Computed values

| Compound | Space group | Case | Method | Result |
|---|---|---|---|---|
| Ni8Sb | I4/mmm | (001) surface, 7.2 Å film | r²SCAN | surface energy γ 2.0 J m⁻² |
| Hf5Zr3N8O4 | Imm2 | - | MACE-MPA-0+D3(BJ) (machine-learned potential) | bulk modulus B0 132 GPa |